r2SCAN meta-GGA gives BaSrTi2O6 (P4/mmm) (-0.5% biaxial strain in the (110) plane) (remark: doubtful) a hole mass (harmonic mean over directions) of 1.185 m_e.
DFT (PBE) gives trigonal Li2BiAsSnS6 (P3, No. 143) a calculated band gap of 0.41 eV.
DFT (PBE) predicts that monoclinic Mn4ZnO8 (C2/m, No. 12) has a largest spin moment on one atom of 3.830 μB.
DFT (PBE) gives BiTiO3 (R3m) a density of 7.840 g/cm³, a mean distance to the nearest neighbour of 2.045 Å, a lattice constant a of 5.658 Å, a lattice constant c of 6.988 Å and a mean distance from the Ti site to its 6 nearest neighbours of 2.012 Å.
DFT (PBEsol) gives cubic spinel cobalt ferrite (remark: doubtful: the run may have ended in a false, metastable or unconverged electronic or spin state) a net magnetic moment of 0.71 μB per atom. Experiment gives CoFe2O4 (Fd-3m) a saturation moment per atom of 0.529 μB (inverse spinel, extrapolated to 0 K).
r2SCAN meta-GGA gives monoclinic Ga2InBAs4 (Pm, No. 6) ((001) in-plane biaxial strain of +2.4%) a longest distance from B to its first shell of neighbours of 2.333 Å and a strain normal to the (001) plane of -1.279 %.
HSE06+D3(BJ)-ATM predicts that monoclinic In3Ga4AlP8 (Pm, No. 6) has a calculated band gap of 1.87 eV.
DFT (PBEsol) predicts that orthorhombic perovskite potassium niobate (sheared by +0.75% between the [100] and [010] axes) (remark: doubtful) has a mean distance to the nearest neighbour of 2.077 Å and a longest distance from K to its first shell of neighbours of 2.960 Å.